DFT results

## B2PAs in P-4m2, at 16 GPa
r2SCAN+D3(BJ)-ATM results
lowest optical-branch frequency at the BZ center (negative for an imaginary mode): 258.3 1/cm
one-third of the trace of the high-frequency dielectric tensor: 8.968
isotropically averaged refractive index n(λ → ∞): 2.995

## Zn2ScIn3O8 in R-3m
r²SCAN results
lowest optical-branch frequency at the BZ center (negative for an imaginary mode): 78.66 1/cm

## Sn2TiSe4Te2 in C2/m, pressure: 6 GPa
r2SCAN+D3(BJ) results
lowest optical-branch frequency at the BZ center (negative for an imaginary mode): 44.96 1/cm

## LaAgF4 in P4/mmm
GGA-PBEsol results
lowest optical-branch frequency at the BZ center (negative for an imaginary mode): 73.97 1/cm
one-third of the trace of the high-frequency dielectric tensor: 2.812
absorption edge at α = 10 μm⁻¹: 5.777 eV
reflectance at 589 nm: 6.980 %
index of refraction n for 589 nm light: 1.718
extinction coefficient κ (λ = 589 nm): 0.000

## ordered RbCl0.25Br0.75 in Pm-3m, -1.2% [110] uniaxial strain
BEEF-vdW results
lowest optical-branch frequency at the BZ center (negative for an imaginary mode): 28.51 1/cm

## RuB in P-6m2, -2% (10-10) biaxial strain
r²SCAN results
lowest optical-branch frequency at the BZ center (negative for an imaginary mode): 572.8 1/cm

## cubic TiAl3
PET-OMAD-S (machine-learned potential) results
lowest optical-branch frequency at the BZ center (negative for an imaginary mode): 250.5 1/cm

## Ti4CoPd in P4/mmm
GGA-PBEsol results
lowest optical-branch frequency at the BZ center (negative for an imaginary mode): 110.4 1/cm